In3GaP3As (space group Pmm2) | r2SCAN | lowest zone-center optical phonon frequency (negative if imaginary) 56.17 cm⁻¹ | directionally averaged lattice thermal conductivity κL at 300 K 23.85 W/(m K) | lattice thermal conductivity (κxx + κyy + κzz)/3 at 300 K with one isotope per element 24.04 W/(m K)
AgSn (space group P21/m) | PBEsol | lowest zone-center optical phonon frequency (negative if imaginary) 47.97 cm⁻¹